Computed values

tetragonal HfRu$_{2}$IrB (#123); r2SCAN; electrons per atom (filled shells, B 2p): 2.5; band centre from the Fermi level (filled shells, B 2p): -5.14 eV
Na3Nd2DyTe6 (C2/m); r²SCAN+rVV10; electrons per atom (filled shells, Nd 5d): 1.9; electrons per atom (filled shells, Dy 5d): 1.9; electrons per atom (filled shells, Te 5s): 1.7; band centre from the valence band top (filled shells, Te 5s): -10.16 eV; electrons per atom (filled shells, Te 5p): 4.8; band centre from the valence band top (filled shells, Te 5p): -1.72 eV
rhombohedral BiNiIn$_{2}$O$_{6}$ (#146); r²SCAN+U; electrons per atom (filled shells, Bi 6s): 1.5; band centre from the Fermi level (filled shells, Bi 6s): -9.08 eV; electrons per atom (filled shells, Bi 6p): 1.2; band centre from the Fermi level (filled shells, Bi 6p): -4.77 eV; electrons per atom (filled shells, Ni 3d): 8.2; band centre from the Fermi level (filled shells, Ni 3d): -3.38 eV
Sr2CuZn4Ge3 (P-4m2); r2SCAN; electrons per atom (filled shells, Cu 3d): 9.8; band centre from the Fermi level (filled shells, Cu 3d): -2.85 eV; electrons per atom (filled shells, Zn 3d): 10; band centre from the Fermi level (filled shells, Zn 3d): -7.62 eV; electrons per atom (filled shells, Ge 4s): 1.7; band centre from the Fermi level (filled shells, Ge 4s): -8.71 eV
orthorhombic BaRh$_{2}$Si (#59); r2SCAN; electrons per atom (filled shells, Ba 5p): 5.9; band centre from the Fermi level (filled shells, Ba 5p): -13.29 eV; electrons per atom (filled shells, Rh 4d): 8.6; band centre from the Fermi level (filled shells, Rh 4d): -2.19 eV; electrons per atom (filled shells, Si 3p): 2.8; band centre from the Fermi level (filled shells, Si 3p): -3.50 eV
ZnGaAlO4 (Imma); r2SCAN; electrons per atom (filled shells, Zn 3d): 9.9; band centre from the valence band top (filled shells, Zn 3d): -3.79 eV; electrons per atom (filled shells, Ga 4s): 0.5; band centre from the valence band top (filled shells, Ga 4s): -5.49 eV; electrons per atom (filled shells, Ga 4p): 0.7; band centre from the valence band top (filled shells, Ga 4p): -3.54 eV
monoclinic PbIn$_{2}$Br$_{4}$ (#12); r²SCAN+rVV10; electrons per atom (filled shells, Pb 6s): 2.0; band centre from the valence band top (filled shells, Pb 6s): -7.61 eV; electrons per atom (filled shells, Pb 6p): 1.4; electrons per atom (filled shells, In 5s): 1.8; band centre from the valence band top (filled shells, In 5s): -2.98 eV; electrons per atom (filled shells, In 5p): 0.9
cubic V$_{6}$NiGe (#200); r2SCAN; electrons per atom (filled shells, V 3d): 4.0; band centre from the Fermi level (filled shells, V 3d): -1.71 eV; electrons per atom (filled shells, Ni 3d): 8.7; band centre from the Fermi level (filled shells, Ni 3d): -2.66 eV; electrons per atom (filled shells, Ge 4s): 1.3; band centre from the Fermi level (filled shells, Ge 4s): -9.91 eV
monoclinic LiTl$_{2}$PaS$_{4}$ (#10); r²SCAN+rVV10; electrons per atom (filled shells, S 3p): 4.5; band centre from the valence band top (filled shells, S 3p): -2.11 eV
monoclinic CrTe$_{5}$ (#10); r²SCAN+rVV10; electrons per atom (filled shells, Cr 3d): 4.9; band centre from the Fermi level (filled shells, Cr 3d): -2.15 eV; electrons per atom (filled shells, Te 5s): 1.9; band centre from the Fermi level (filled shells, Te 5s): -11.27 eV; electrons per atom (filled shells, Te 5p): 4.1; band centre from the Fermi level (filled shells, Te 5p): -3.01 eV
orthorhombic Sr$_{2}$MnGaO$_{5}$ (#46); r²SCAN+U; electrons per atom (filled shells, O 2p): 5.2; band centre from the valence band top (filled shells, O 2p): -2.03 eV
tetragonal ordered LaPt$_{2}$Sb$_{0.5}$As$_{1.5}$ (#115); r2SCAN; electrons per atom (filled shells, Sb 5s): 1.6; band centre from the Fermi level (filled shells, Sb 5s): -10.12 eV; electrons per atom (filled shells, Sb 5p): 3.2; band centre from the Fermi level (filled shells, Sb 5p): -4.38 eV; electrons per atom (filled shells, As 4s): 1.6; band centre from the Fermi level (filled shells, As 4s): -11.81 eV
CuSeO3 (Pbca); r²SCAN+U; electrons per atom (filled shells, Cu 3d): 9.2; band centre from the valence band top (filled shells, Cu 3d): -3.33 eV; electrons per atom (filled shells, Se 4p): 2.1; band centre from the valence band top (filled shells, Se 4p): -4.94 eV; electrons per atom (filled shells, O 2p): 5.0; band centre from the valence band top (filled shells, O 2p): -3.06 eV
tetragonal LaCo$_{2}$As$_{2}$ (#139); r2SCAN; electrons per atom (filled shells, La 5d): 2.3; electrons per atom (filled shells, La 4f): 0.2; band centre from the Fermi level (filled shells, La 4f): -1.87 eV; electrons per atom (filled shells, Co 3d): 7.9; band centre from the Fermi level (filled shells, Co 3d): -1.98 eV; electrons per atom (filled shells, As 4s): 1.5
tetragonal Y$_{2}$Ni$_{3}$PtSi$_{4}$ (#115); r2SCAN; electrons per atom (filled shells, Y 4d): 2.3; band centre from the Fermi level (filled shells, Y 4d): -2.98 eV; electrons per atom (filled shells, Ni 3d): 8.9; band centre from the Fermi level (filled shells, Ni 3d): -2.57 eV; electrons per atom (filled shells, Pt 5d): 8.9; band centre from the Fermi level (filled shells, Pt 5d): -4.62 eV
tetragonal Cs$_{2}$AgCuBr$_{4}$Cl$_{2}$ (#139); r²SCAN+U+rVV10; electrons per atom (filled shells, Br 4p): 5.5; band centre from the Fermi level (filled shells, Br 4p): -2.10 eV; electrons per atom (filled shells, Cl 3p): 5.6; band centre from the Fermi level (filled shells, Cl 3p): -2.03 eV
tetragonal ScMgRh$_{4}$In$_{2}$ (#123); r2SCAN; electrons per atom (filled shells, In 5p): 2.3; band centre from the Fermi level (filled shells, In 5p): -3.26 eV
tetragonal V$_{5}$As$_{4}$ (#87); r2SCAN; electrons per atom (filled shells, V 3d): 4.0; band centre from the Fermi level (filled shells, V 3d): -1.85 eV; electrons per atom (filled shells, As 4s): 1.6; band centre from the Fermi level (filled shells, As 4s): -11.45 eV; electrons per atom (filled shells, As 4p): 3.6; band centre from the Fermi level (filled shells, As 4p): -3.65 eV
La5Pd2Ge (I4/mcm); r2SCAN; electrons per atom (filled shells, Ge 4s): 1.4; band centre from the Fermi level (filled shells, Ge 4s): -8.01 eV; electrons per atom (filled shells, Ge 4p): 3.0; band centre from the Fermi level (filled shells, Ge 4p): -1.83 eV
monoclinic Rb$_{2}$BiF$_{6}$ (#14); r2SCAN; electrons per atom (filled shells, F 2p): 5.6; band centre from the valence band top (filled shells, F 2p): -3.27 eV
monoclinic NiSeO$_{2}$ (#5); r²SCAN+U+rVV10; electrons per atom (filled shells, Ni 3d): 8.4; band centre from the valence band top (filled shells, Ni 3d): -2.80 eV; electrons per atom (filled shells, Se 4p): 2.8; band centre from the valence band top (filled shells, Se 4p): -4.68 eV; electrons per atom (filled shells, O 2p): 4.8; band centre from the valence band top (filled shells, O 2p): -4.21 eV
orthorhombic zinc hydroxide fluoride (#62); r2SCAN; electrons per atom (filled shells, Zn 3d): 10; band centre from the valence band top (filled shells, Zn 3d): -3.87 eV; electrons per atom (filled shells, O 2p): 5.3; band centre from the valence band top (filled shells, O 2p): -3.15 eV; electrons per atom (filled shells, H 1s): 0.3; band centre from the valence band top (filled shells, H 1s): -6.13 eV
monoclinic CrTeSe (#12); r²SCAN+rVV10; electrons per atom (filled shells, Se 4p): 4.5; band centre from the Fermi level (filled shells, Se 4p): -2.57 eV
hexagonal Ce$_{2}$RuAl (#185); r2SCAN; electrons per atom (filled shells, Al 3p): 1.9; band centre from the Fermi level (filled shells, Al 3p): -1.94 eV